Relaxed structures from a DFT study of O on P's site next to O on P's site in GaP (F-43m)

They can include metastable forms, forms that only their symmetry keeps from distorting, and reference structures, such as a clean host or a free molecule. Many lattices were held, and may come from another functional. Learned potentials proposed many of the starting structures, and made any amorphous part.

A supercell with the defect (108 Ga, 2 O and 106 P atoms, charge -2), relaxed in r2SCAN:
216
Lattice="0 0 16.3558 0 16.3559 0 -16.3559 0 0" pbc="T T T"
Ga -5.44 0.035 0.009
Ga -0.011 0.019 0.006
Ga -13.621 2.707 0
Ga -8.169 2.736 0.006
Ga -5.456 5.493 0.009
Ga -10.918 10.903 0.004
Ga -13.693 13.589 0.008
Ga -10.916 16.331 0.002
Ga -2.687 2.838 0.124
Ga -16.331 5.415 0.088
Ga -13.65 8.166 0.05
Ga -0.227 10.888 0.078
Ga -2.317 8.201 0.581
O -1.623 9.996 1.093
P -12.185 4.022 1.337
P -6.858 9.592 1.329
P -4.1 12.283 1.319
P -9.517 1.328 1.353
P -15.008 1.38 1.372
P -4.082 1.396 1.384
P -6.809 4.103 1.37
P -14.877 6.709 1.407
P -9.54 6.817 1.361
P -4.174 6.902 1.364
P -12.267 9.535 1.375
P -15.075 12.205 1.376
P -9.564 12.285 1.357
P -12.311 14.971 1.359
P -6.796 14.993 1.355
P -1.371 15.002 1.364
P -1.42 4.263 1.55
O -1.497 7.529 2.245
Ga -2.656 10.86 2.523
Ga -13.647 0.006 2.727
Ga -2.717 0.025 2.735
Ga -10.858 2.684 2.731
Ga -0.01 2.787 2.726
Ga -13.515 5.349 2.719
Ga -8.172 5.462 2.734
Ga -10.901 8.168 2.738
Ga -5.519 8.236 2.698
Ga -13.706 10.823 2.731
Ga -8.198 10.924 2.715
Ga -10.944 13.615 2.727
Ga -5.438 13.626 2.719
Ga -0.012 13.63 2.734
Ga -8.156 16.341 2.731
Ga -5.411 2.788 2.761
Ga -2.672 6.079 3.003
Ga -16.242 7.444 3.205
P -4.022 9.523 3.978
P -1.355 12.19 4.022
P -12.242 1.332 4.089
P -6.797 1.372 4.086
P -1.36 1.394 4.094
P -14.912 4.045 4.091
P -9.527 4.077 4.097
P -4.043 4.193 4.06
P -12.243 6.796 4.106
P -6.821 6.826 4.1
P -15.07 9.41 4.054
P -9.541 9.547 4.09
P -12.317 12.228 4.075
P -6.805 12.263 4.076
P -15.005 14.994 4.093
P -9.542 14.967 4.082
P -4.075 14.99 4.082
Ga -16.246 5.73 5.137
Ga -2.766 7.778 5.104
Ga -5.424 0.018 5.449
Ga -0.013 0.014 5.447
Ga -2.717 2.823 5.421
Ga -0.044 10.785 5.424
Ga -10.91 10.908 5.445
Ga -5.387 10.876 5.373
Ga -13.665 13.596 5.447
Ga -8.16 13.624 5.445
Ga -2.716 13.579 5.405
Ga -13.599 2.696 5.459
Ga -8.177 2.705 5.463
Ga -10.886 5.444 5.47
Ga -5.465 5.418 5.465
Ga -13.617 8.184 5.466
Ga -8.177 8.178 5.457
Ga -10.904 16.319 5.455
P -1.285 4.261 6.642
P -1.449 9.343 6.647
P -9.547 1.336 6.82
P -14.998 1.367 6.818
P -4.057 1.402 6.796
P -12.25 4.074 6.832
P -6.838 4.072 6.833
P -14.948 6.806 6.822
P -9.531 6.816 6.838
P -4.14 6.816 6.811
P -12.249 9.547 6.822
P -6.788 9.551 6.784
P -15.039 12.209 6.782
P -4.072 12.234 6.788
P -9.54 12.273 6.807
P -12.293 14.967 6.811
P -6.793 14.995 6.806
P -1.368 14.97 6.789
Ga -0.015 2.833 8.081
Ga -2.706 5.473 8.104
Ga -0.02 8.164 8.116
Ga -2.71 10.787 8.08
Ga -2.717 0.016 8.155
Ga -10.897 2.712 8.19
Ga -5.434 2.734 8.177
Ga -8.173 5.449 8.201
Ga -13.619 5.45 8.188
Ga -10.898 8.179 8.195
Ga -5.459 8.175 8.177
Ga -13.651 10.89 8.168
Ga -8.166 10.902 8.159
Ga -10.914 13.621 8.176
Ga -5.429 13.615 8.158
Ga -0.018 13.593 8.156
Ga -13.65 16.345 8.178
Ga -8.164 16.347 8.179
P -12.28 1.352 9.545
P -6.802 1.365 9.539
P -1.352 1.426 9.491
P -15.003 4.101 9.543
P -4.057 4.114 9.517
P -1.365 6.817 9.525
P -15.023 9.526 9.52
P -4.086 9.529 9.536
P -1.386 12.21 9.493
P -12.285 12.256 9.536
P -6.809 12.268 9.529
P -15.016 14.97 9.531
P -9.545 14.988 9.536
P -4.076 14.998 9.523
P -9.542 4.082 9.56
P -12.266 6.82 9.561
P -6.814 6.819 9.564
P -9.53 9.547 9.556
Ga -5.437 0.005 10.9
Ga -0.013 0.025 10.865
Ga -13.648 2.725 10.903
Ga -8.159 2.729 10.913
Ga -2.71 2.768 10.907
Ga -10.908 5.453 10.918
Ga -5.411 5.471 10.911
Ga -0.014 5.468 10.912
Ga -13.66 8.177 10.906
Ga -8.164 8.185 10.932
Ga -2.715 8.174 10.91
Ga -10.929 10.897 10.915
Ga -5.447 10.903 10.898
Ga -0.023 10.884 10.899
Ga -13.647 13.616 10.906
Ga -8.18 13.626 10.898
Ga -2.725 13.609 10.877
Ga -10.907 16.352 10.904
P -1.376 15.015 12.243
P -15.011 1.36 12.267
P -9.539 1.364 12.265
P -4.077 1.388 12.258
P -12.282 4.089 12.275
P -6.788 4.102 12.266
P -1.371 4.138 12.319
P -15.013 6.825 12.292
P -9.55 6.823 12.277
P -4.069 6.835 12.306
P -12.318 9.547 12.293
P -6.784 9.541 12.295
P -1.374 9.542 12.293
P -15.019 12.255 12.271
P -9.552 12.263 12.263
P -4.092 12.27 12.26
P -12.278 14.984 12.263
P -6.817 15.001 12.257
Ga -8.175 0.005 13.632
Ga -2.719 0.041 13.64
Ga -10.905 2.727 13.63
Ga -0.006 2.736 13.646
Ga -5.421 2.754 13.647
Ga -13.649 5.45 13.648
Ga -8.16 5.469 13.623
Ga -10.93 8.18 13.634
Ga -8.175 10.906 13.625
Ga -10.919 13.62 13.632
Ga -5.454 13.638 13.62
Ga -0.021 13.641 13.615
Ga -13.642 16.347 13.627
Ga -2.705 5.536 13.741
Ga -5.375 8.23 13.709
Ga -0.023 8.175 13.683
Ga -13.704 10.892 13.69
Ga -2.789 10.874 13.664
P -12.264 1.345 14.985
P -6.807 1.381 14.988
P -1.381 1.417 15.042
P -14.992 4.074 15.015
P -9.525 4.094 14.977
P -4.073 4.117 15.038
P -12.286 6.82 15.005
P -6.814 6.84 14.983
P -9.56 9.548 14.983
P -12.296 12.261 15.001
P -6.813 12.271 14.982
P -1.411 12.295 14.965
P -15.017 14.991 14.994
P -9.543 14.984 14.988
P -4.101 15.03 14.976
P -15.087 9.542 15.105
P -3.958 9.473 15.128
P -1.317 6.882 15.157
Ga -10.89 5.453 16.344
Ga -8.188 8.188 16.348
Ga -5.418 10.878 16.299
Ga -2.748 13.664 16.337
Ga -8.171 13.629 16.354
